| Compound | Space group | Functional | Result |
|---|---|---|---|
| CdS3TeZn3 | #8 | Stillinger-Weber (force field) | isotropic shear modulus μ (Hill approximation) 31.68 GPa; E_Hill 84.10 GPa; Hill-averaged Poisson ratio 0.328; v_L (polycrystal) 5.083 km s⁻¹; aggregate shear-wave velocity V_S 2.574 km s⁻¹; elastic Debye temperature θ_D 301.6 K |
| LuTlTe2 | R-3m | DFT-PBEsol | isotropic shear modulus μ (Hill approximation) 22.73 GPa; E_Hill 56.61 GPa; elastic constant C11 65.09 GPa; elastic constant C12 17.28 GPa; elastic constant C13 26.58 GPa |